Computed values

Task: estimate the r2SCAN+rVV10 result for a-Hf₀.₃₆Al₀.₃₅Zr₀.₂₉OxNy (N/(N+O) = 0.38) (remark: a learned potential made the glass).
Answer: electronic contribution to the dielectric constant 5.08 and relative permittivity εr (static) 20.5